Relaxed structures from a DFT study of CH3CHI adsorbed on Ru(0001) precovered with 11.8 F per nm²

They can include metastable forms and reference structures, such as a clean host or a free molecule. Learned potentials proposed many of the starting structures, and made any amorphous part.

A slab (C2F12H4IRu64), relaxed in rev-vdW-DF2 with the first 32 atoms held:
83
Lattice="10.8425 0 0 -5.4212 9.3898 0 0 0 25" pbc="T T F"
Ru 0 1.565 6
Ru 2.711 1.565 6
Ru 5.421 1.565 6
Ru 8.132 1.565 6
Ru -1.355 3.912 6
Ru 1.355 3.912 6
Ru 4.066 3.912 6
Ru 6.777 3.912 6
Ru -2.711 6.26 6
Ru 0 6.26 6
Ru 2.711 6.26 6
Ru 5.421 6.26 6
Ru -4.066 8.607 6
Ru -1.355 8.607 6
Ru 1.355 8.607 6
Ru 4.066 8.607 6
Ru 1.355 0.783 8.138
Ru 4.066 0.783 8.138
Ru 6.777 0.783 8.138
Ru 9.487 0.783 8.138
Ru 0 3.13 8.138
Ru 2.711 3.13 8.138
Ru 5.421 3.13 8.138
Ru 8.132 3.13 8.138
Ru -1.355 5.477 8.138
Ru 1.355 5.477 8.138
Ru 4.066 5.477 8.138
Ru 6.777 5.477 8.138
Ru -2.711 7.825 8.138
Ru 0 7.825 8.138
Ru 2.711 7.825 8.138
Ru 5.421 7.825 8.138
Ru -0.021 1.558 10.257
Ru 2.704 1.565 10.282
Ru 5.418 1.573 10.297
Ru 8.127 1.564 10.298
Ru -1.37 3.911 10.263
Ru 1.356 3.919 10.257
Ru 4.062 3.912 10.271
Ru 6.766 3.915 10.296
Ru -2.713 6.263 10.286
Ru -0.02 6.272 10.303
Ru 2.705 6.266 10.26
Ru 5.422 6.266 10.282
Ru -4.062 8.6 10.276
Ru -1.359 8.611 10.285
Ru 1.351 8.622 10.267
Ru 4.065 8.63 10.257
Ru 1.288 0.792 12.329
Ru 4.007 0.769 12.335
Ru 2.694 3.141 12.31
Ru 5.396 3.148 12.334
Ru 0.022 3.151 12.284
Ru -1.417 5.399 12.345
Ru 1.422 5.444 12.311
Ru 4.04 5.475 12.303
Ru 6.762 5.533 12.345
Ru 2.717 7.818 12.297
Ru 5.363 7.845 12.322
Ru 0.034 7.919 12.347
Ru 6.752 0.734 12.371
Ru 9.491 0.81 12.399
Ru 8.161 3.177 12.354
Ru -2.741 7.854 12.407
F -0.061 6.308 13.779
F 3.977 2.287 13.931
F 6.855 2.293 13.891
F 2.648 4.734 13.928
F 5.447 4.774 13.906
F -2.212 4.299 14.03
F -3.245 6.644 13.989
F -1.99 8.937 14.031
F 0.577 9.127 14.031
F 0.232 3.557 14.167
F 2.576 7.438 14.164
F 5.238 7.602 14.219
C 9.587 1.117 14.544
H 9.518 2.199 14.705
I 0.942 0.846 14.941
H 7.747 0.468 15.405
C 8.826 0.343 15.582
H 3.626 8.663 15.584
H 9.045 0.766 16.579

A slab (C2F12H4IRu64), relaxed in rev-vdW-DF2 with the first 32 atoms held:
83
Lattice="10.8425 0 0 -5.4212 9.3898 0 0 0 25" pbc="T T F"
Ru 0 1.565 6
Ru 2.711 1.565 6
Ru 5.421 1.565 6
Ru 8.132 1.565 6
Ru -1.355 3.912 6
Ru 1.355 3.912 6
Ru 4.066 3.912 6
Ru 6.777 3.912 6
Ru -2.711 6.26 6
Ru 0 6.26 6
Ru 2.711 6.26 6
Ru 5.421 6.26 6
Ru -4.066 8.607 6
Ru -1.355 8.607 6
Ru 1.355 8.607 6
Ru 4.066 8.607 6
Ru 1.355 0.783 8.138
Ru 4.066 0.783 8.138
Ru 6.777 0.783 8.138
Ru 9.487 0.783 8.138
Ru 0 3.13 8.138
Ru 2.711 3.13 8.138
Ru 5.421 3.13 8.138
Ru 8.132 3.13 8.138
Ru -1.355 5.477 8.138
Ru 1.355 5.477 8.138
Ru 4.066 5.477 8.138
Ru 6.777 5.477 8.138
Ru -2.711 7.825 8.138
Ru 0 7.825 8.138
Ru 2.711 7.825 8.138
Ru 5.421 7.825 8.138
Ru -0.003 1.569 10.262
Ru 2.722 1.555 10.28
Ru 5.406 1.562 10.261
Ru 8.128 1.573 10.257
Ru -1.365 3.921 10.253
Ru 1.354 3.924 10.276
Ru 4.066 3.904 10.264
Ru 6.769 3.926 10.317
Ru 0.007 6.25 10.263
Ru -2.705 6.257 10.28
Ru 2.714 6.268 10.255
Ru 5.42 6.267 10.266
Ru -4.068 8.607 10.264
Ru -1.357 8.607 10.274
Ru 1.356 8.605 10.26
Ru 4.07 8.624 10.296
Ru 6.788 0.746 12.3
Ru 1.301 0.819 12.314
Ru 9.455 0.903 12.335
Ru 5.312 3.025 12.345
Ru 2.688 3.14 12.316
Ru 8.21 3.071 12.346
Ru -0.004 3.178 12.28
Ru 4.08 5.433 12.307
Ru 6.768 5.619 12.345
Ru 0.005 7.82 12.307
Ru 2.654 7.77 12.331
Ru -2.692 7.877 12.297
Ru -1.402 5.487 12.383
Ru 1.385 5.501 12.365
Ru 5.497 7.772 12.352
Ru 4.05 0.784 12.454
F 6.74 3.909 13.688
F 4.159 8.666 13.738
F 4.742 1.954 14.031
F 9.064 2.174 14.037
F 2.202 6.784 14.038
F 6.482 6.954 14.025
F -2.23 8.995 13.991
F 6.975 0.664 14.185
F 0.954 0.906 14.199
F 4.347 5.298 14.192
F 0.002 7.933 14.213
F 2.603 3.172 14.253
C -1.537 5.563 14.531
I 0.345 4.423 14.716
H -1.206 6.586 14.766
H 8.155 3.953 15.504
H 7.379 5.561 15.479
C -2.503 5.032 15.564
H -2.106 5.26 16.568

A slab (C2F12H4IRu64), relaxed in rev-vdW-DF2 with the first 32 atoms held:
83
Lattice="10.8425 0 0 -5.4212 9.3898 0 0 0 25" pbc="T T F"
Ru 0 1.565 6
Ru 2.711 1.565 6
Ru 5.421 1.565 6
Ru 8.132 1.565 6
Ru -1.355 3.912 6
Ru 1.355 3.912 6
Ru 4.066 3.912 6
Ru 6.777 3.912 6
Ru -2.711 6.26 6
Ru 0 6.26 6
Ru 2.711 6.26 6
Ru 5.421 6.26 6
Ru -4.066 8.607 6
Ru -1.355 8.607 6
Ru 1.355 8.607 6
Ru 4.066 8.607 6
Ru 1.355 0.783 8.138
Ru 4.066 0.783 8.138
Ru 6.777 0.783 8.138
Ru 9.487 0.783 8.138
Ru 0 3.13 8.138
Ru 2.711 3.13 8.138
Ru 5.421 3.13 8.138
Ru 8.132 3.13 8.138
Ru -1.355 5.477 8.138
Ru 1.355 5.477 8.138
Ru 4.066 5.477 8.138
Ru 6.777 5.477 8.138
Ru -2.711 7.825 8.138
Ru 0 7.825 8.138
Ru 2.711 7.825 8.138
Ru 5.421 7.825 8.138
Ru -0.02 1.558 10.256
Ru 2.704 1.564 10.283
Ru 5.418 1.573 10.298
Ru 8.127 1.564 10.298
Ru -1.37 3.911 10.263
Ru 1.356 3.919 10.257
Ru 4.062 3.912 10.271
Ru 6.766 3.915 10.296
Ru -2.712 6.263 10.286
Ru -0.02 6.272 10.303
Ru 2.705 6.266 10.26
Ru 5.422 6.265 10.281
Ru -4.062 8.6 10.276
Ru -1.36 8.611 10.285
Ru 1.351 8.622 10.267
Ru 4.064 8.63 10.258
Ru 1.287 0.791 12.329
Ru 4.007 0.769 12.336
Ru 2.693 3.14 12.31
Ru 5.395 3.148 12.334
Ru 0.022 3.151 12.284
Ru -1.415 5.399 12.345
Ru 1.422 5.443 12.311
Ru 4.04 5.475 12.303
Ru 6.762 5.534 12.346
Ru 2.716 7.819 12.297
Ru 5.364 7.845 12.322
Ru 0.033 7.917 12.346
Ru 6.753 0.733 12.371
Ru 9.49 0.809 12.399
Ru 8.161 3.176 12.353
Ru -2.741 7.853 12.408
F -0.059 6.307 13.78
F 3.975 2.288 13.931
F 6.854 2.293 13.892
F 2.649 4.74 13.929
F 5.448 4.772 13.907
F -2.209 4.299 14.03
F -3.246 6.644 13.99
F -1.991 8.936 14.031
F 0.574 9.125 14.03
F 0.232 3.552 14.167
F 2.573 7.44 14.164
F 5.239 7.599 14.219
C 9.585 1.112 14.543
H 9.516 2.195 14.7
I 0.938 0.841 14.943
H 7.744 0.47 15.408
C 8.824 0.343 15.584
H 3.62 8.662 15.591
H 9.044 0.767 16.579
